First-principles data

According to r2SCAN meta-GGA, Fe7Ni (space group I4/mmm) has an electronic density of states near the Fermi level (within about 0.4 eV) of 0.530 states/eV per atom, a spin polarization P close to the Fermi level of -51.58 % and a largest single-site spin moment (m_max) of 2.907 μ_B.
According to HISS, an O dopant on a N site (O_{N}) in YTaN2 (space group No. 166) (1 in every 14 substituted) has an electronic density of states near the Fermi level (within about 0.4 eV) of 0.251 states/eV per atom.
At the HSE06 hybrid DFT level, a Ta dopant on a Hf site (Ta_{Hf}) in Hf3Zn3N (space group No. 227) (1 in every 12 substituted) shows an electronic density of states near the Fermi level (within about 0.4 eV) of 0.444 states/eV per atom.
According to DFT (PBEsol), a neutral Rh vacancy defect (Vac_{Rh}) in Ti3Rh2NiGaAl2 (space group No. 38) (27-atom simulation cell) has an electronic density of states near the Fermi level (within about 0.4 eV) of 0.701 states/eV per atom.
According to HSE06 hybrid DFT, Fe2Pt3Ni3 (space group No. 98) has an electronic density of states near the Fermi level (within about 0.4 eV) of 0.235 states/eV per atom, a spin polarization P close to the Fermi level of -28.74 % and a largest single-site spin moment (m_max) of 3.634 μ_B.
According to DFT (PBEsol), an Al dopant on a Ni site (Al_{Ni}) in CaNi4Ga8 (space group No. 12) (1 in every 8 substituted) has an electronic density of states near the Fermi level (within about 0.4 eV) of 0.335 states/eV per atom.
At the WC level, 6H-BaFeO3 (space group No. 194) shows an electronic density of states near the Fermi level (within about 0.4 eV) of 0.223 states/eV per atom, a spin polarization P close to the Fermi level of -83.59 % and a largest single-site spin moment (m_max) of 3.542 μ_B.
At the DFT (PBEsol) level, a neutral Al vacancy defect (Vac_{Al}) (11-fold site) in ScFeAl5 (space group No. 123) (28-atom simulation cell) (remark: doubtful: the average over energy may be far from the value at the Fermi level itself, and can even change the other way) shows an electronic density of states near the Fermi level (within about 0.4 eV) of 0.495 states/eV per atom.
At the HSE12s level, a Pb dopant on a Sb site (Pb_{Sb}) in Hf6IrSb2 (space group No. 157) (1 in every 6 substituted) shows an electronic density of states near the Fermi level (within about 0.4 eV) of 0.512 states/eV per atom.
At the optB88-vdW level, a neutral native H interstitial (H_{i}) in K2MgCoH6 (space group No. 147) (30-atom simulation cell) shows an electronic density of states near the Fermi level (within about 0.4 eV) of 0.211 states/eV per atom.
At the optB88-vdW level, Ba5Sr4 (space group No. 139) shows an electronic density of states near the Fermi level (within about 0.4 eV) of 1.430 states/eV per atom.
According to HSE06 hybrid DFT, Nb2Sn3 (space group No. 64) has an electronic density of states near the Fermi level (within about 0.4 eV) of 0.442 states/eV per atom.
According to HSE06 hybrid DFT, NbWMo2C2 (space group No. 4) has an electronic density of states near the Fermi level (within about 0.4 eV) of 0.386 states/eV per atom.
According to MVS, ordered PtSe1.2Te0.8 (space group No. 2) has an electronic density of states near the Fermi level (within about 0.4 eV) of 0.255 states/eV per atom.
According to rVV10, a Lu dopant on a Ta site (Lu_{Ta}) (site 1 of 2) in 6R-TaS2 (space group No. 160) (1 in every 8 substituted) has an electronic density of states near the Fermi level (within about 0.4 eV) of 0.474 states/eV per atom.
According to r²SCAN+rVV10, a Cr dopant on a Ta site (Cr_{Ta}) in HfZrTaS6 (space group No. 156) (1 in every 4 substituted) has an electronic density of states near the Fermi level (within about 0.4 eV) of 0.224 states/eV per atom, a spin polarization P close to the Fermi level of 9.24 % and a largest single-site spin moment (m_max) of 2.933 μ_B.
At the DFT (PBEsol) level, Ta3B4 (space group No. 71) shows an electronic density of states near the Fermi level (within about 0.4 eV) of 0.269 states/eV per atom.
At the SOGGA level, Al substituting for Mg in MgYIn (space group P31m) (1 in 9) shows an electronic density of states near the Fermi level (within about 0.4 eV) of 0.438 states/eV per atom.
According to r2SCAN meta-GGA, BaNiGa2 (space group Cmcm) has an electronic density of states near the Fermi level (within about 0.4 eV) of 0.540 states/eV per atom.
According to r2SCAN meta-GGA, Ca2FeWO6 (space group R3) has an electronic density of states near the Fermi level (within about 0.4 eV) of 0.171 states/eV per atom, a spin polarization P close to the Fermi level of -99.70 % and a largest single-site spin moment (m_max) of 3.681 μ_B.
According to HSE06 hybrid DFT, a neutral Pt vacancy (7-fold site) in La3Rh2Pt7 (space group C2/m) (36-atom cell) has an electronic density of states near the Fermi level (within about 0.4 eV) of 0.524 states/eV per atom.
According to r2SCAN meta-GGA, PtAgF6 (space group No. 148) has an electronic density of states near the Fermi level (within about 0.4 eV) of 0.697 states/eV per atom.
According to HISS, a neutral S vacancy (site 3 of 4) in Pt4S4Se3Te (space group Pm) (24-atom cell) has an electronic density of states near the Fermi level (within about 0.4 eV) of 0.174 states/eV per atom.
According to r2SCAN meta-GGA, V5RhPt4 (space group No. 123) has an electronic density of states near the Fermi level (within about 0.4 eV) of 0.797 states/eV per atom.